First-principles data

| Formula | Symmetry | System | Functional | Result |
|---|---|---|---|---|
| Zn2SiGeN4 | Pc | - | r2SCAN meta-GGA | mean electronic relative permittivity 5.102; long-wavelength refractive index (mean over directions) 2.259 |
| triclinic Li2Ca2Br5Cl | P1 | - | DFT (PBEsol) | longitudinal speed of sound in a polycrystal 3.414 km/s; transverse speed of sound in a polycrystal 1.800 km/s; elastic Debye temperature 201.6 K |
| monoclinic InNbO4 | - | - | HSEsol+SOC | theoretical band gap 4.74 eV |
| tetragonal CuIn2AsSe2 | I-4m2 | -3% isotropic strain within the (001) plane | r2SCAN meta-GGA | lowest optical phonon at the zone centre (negative if imaginary) 43.08 cm⁻¹ |
| ZrPd2Au | I4/mmm | at 5 GPa | r2SCAN meta-GGA | volume 16.3 Å³/atom |
| tetragonal InZn2 | I4/mmm | - | r2SCAN meta-GGA | resistivity times mean free path, ρλ (along c) 7.060 10⁻¹⁶ Ω m² |
| hexagonal WSTe | P-6m2 | - | r2SCAN+D3(BJ) | lowest optical phonon at the zone centre (negative if imaginary) 24.51 cm⁻¹ |
| Ga7NP6 | R3m | - | HSE06 hybrid DFT | theoretical band gap 0.43 eV |